DFT results

Crystal & Space group & System & Method & Remark & Result \\
\hline
monoclinic Ag1 Bi1 Ni3 Sn2 & Cm, No. 8 & - & HISS & - & density of electronic states g(E) within roughly 0.2 eV on either side of the Fermi level 0.327 states/eV per atom \\
MoCr8 & I4/mmm & (101) surface, 8.1 Å film & r2SCAN & - & density of electronic states g(E) within roughly 0.2 eV on either side of the Fermi level 0.932 states/eV per atom \\
orthorhombic Al2 Co1 Y1 & Cmcm, No. 63 & (001) face, 10.5 Å thick layer & r2SCAN & - & density of electronic states g(E) within roughly 0.2 eV on either side of the Fermi level 0.608 states/eV per atom \\
tetragonal Mg2 Pt1 & I4/mcm, No. 140 & - & HSE12s & doubtful & density of electronic states g(E) within roughly 0.2 eV on either side of the Fermi level 0.170 states/eV per atom \\
cubic Al1 Fe2 Ti1 & Fm$\bar{3}$m, No. 225 & - & r2SCAN & - & density of electronic states g(E) within roughly 0.2 eV on either side of the Fermi level 0.766 states/eV per atom; mean magnitude of the group velocity on the Fermi surface 2.155 10⁵ m/s; spin polarization near the Fermi level -91.82 %; maximum local spin moment 0.796 Bohr magnetons \\
tetragonal Ag1 La1 Y4 & P4/mmm, No. 123 & - & r2SCAN+SOC & - & density of electronic states g(E) within roughly 0.2 eV on either side of the Fermi level 1.571 states/eV per atom \\
PuBr3 & Cmcm & - & rVV10+SOC & doubtful & density of electronic states g(E) within roughly 0.2 eV on either side of the Fermi level 1.589 states/eV per atom \\
tetragonal Ga3 Ti5 & I4/mcm, No. 140 & (101) face, 8.9 Å thick layer & HSE06 & - & density of electronic states g(E) within roughly 0.2 eV on either side of the Fermi level 0.380 states/eV per atom; spin polarization near the Fermi level 6.20 %; maximum local spin moment 1.332 Bohr magnetons \\
Au1 In1 & - & (001)-oriented slab, thickness ≈ 13 Å & MVS & doubtful & density of electronic states g(E) within roughly 0.2 eV on either side of the Fermi level 0.361 states/eV per atom \\
HfMoN2 & Pnma & (100) surface, 13.6 Å film & vdW-DF2 & - & density of electronic states g(E) within roughly 0.2 eV on either side of the Fermi level 0.344 states/eV per atom \\
rhombohedral Co2 Cu1 Ni1 & R3m, No. 160 & (11$\bar{2}$0) face, 6.2 Å thick layer & PBEsol & - & density of electronic states g(E) within roughly 0.2 eV on either side of the Fermi level 1.044 states/eV per atom; spin polarization near the Fermi level -65.71 %; maximum local spin moment 1.889 Bohr magnetons \\
tetragonal Cu2 Fe1 Rh1 & I$\bar{4}$m2, No. 119 & (100) face, 3.7 Å thick layer & HSEsol & - & density of electronic states g(E) within roughly 0.2 eV on either side of the Fermi level 0.293 states/eV per atom; maximum local spin moment 3.597 Bohr magnetons \\
orthorhombic titanium aluminide & Pmma, No. 51 & (010) face, 17.4 Å thick layer & PBEsol & - & density of electronic states g(E) within roughly 0.2 eV on either side of the Fermi level 1.075 states/eV per atom \\
tetragonal Hf1 N4 Ti2 Zr1 & P4mm, No. 99 & (110) face, 11.0 Å thick layer & PBEsol & - & density of electronic states g(E) within roughly 0.2 eV on either side of the Fermi level 0.387 states/eV per atom \\
tetragonal Ba1 Ir1 Zr1 & P4/nmm, No. 129 & (100) face, 7.0 Å thick layer & r2SCAN & - & density of electronic states g(E) within roughly 0.2 eV on either side of the Fermi level 1.488 states/eV per atom \\
monoclinic Cu4 Hf2 Ni3 & C2/m, No. 12 & - & vdW-DF-C09 & - & density of electronic states g(E) within roughly 0.2 eV on either side of the Fermi level 0.451 states/eV per atom \\
Nb7Rh6 & R-3m & (10-11) surface, 4.4 Å film & LDA & - & density of electronic states g(E) within roughly 0.2 eV on either side of the Fermi level 1.459 states/eV per atom \\
orthorhombic Al2 As2 Ga1 P1 & Immm, No. 71 & (001) face, 22.7 Å thick layer & HSE06 & - & density of electronic states g(E) within roughly 0.2 eV on either side of the Fermi level 0.223 states/eV per atom \\
tetragonal Cr1 Ir1 & P4/mmm, No. 123 & (101) face, 10.7 Å thick layer & vdW-DF & doubtful & density of electronic states g(E) within roughly 0.2 eV on either side of the Fermi level 1.050 states/eV per atom; spin polarization near the Fermi level 3.51 %; maximum local spin moment 1.393 Bohr magnetons \\
trigonal Ag1 Ga2 Pd2 Sc1 & P$\bar{3}$m1, No. 164 & - & PBEsol & - & density of electronic states g(E) within roughly 0.2 eV on either side of the Fermi level 0.423 states/eV per atom; G$_{VRH}$ 40.88 GPa; Hill Young's modulus E$_{H}$ 110.8 GPa; elastic stiffness c11 228.6 GPa; elastic stiffness c12 116.7 GPa; elastic stiffness c13 89.09 GPa \\
tetragonal Cu2 La3 Zn1 & P4/mmm, No. 123 & - & HISS & - & density of electronic states g(E) within roughly 0.2 eV on either side of the Fermi level 0.703 states/eV per atom \\
trigonal C4 Mo1 Si2 Ta1 & P3m1, No. 156 & (11$\bar{2}$0) face, 6.3 Å thick layer & r2SCAN+SOC & - & density of electronic states g(E) within roughly 0.2 eV on either side of the Fermi level 0.230 states/eV per atom \\
trigonal O6 Ru1 Te1 Tl1 & P312, No. 149 & (11$\bar{2}$0) face, 10.5 Å thick layer & HSE06 & - & density of electronic states g(E) within roughly 0.2 eV on either side of the Fermi level 0.065 states/eV per atom; maximum local spin moment 0.535 Bohr magnetons \\
Au6Ag2Ge & Cmmm & - & HISS & - & density of electronic states g(E) within roughly 0.2 eV on either side of the Fermi level 0.249 states/eV per atom \\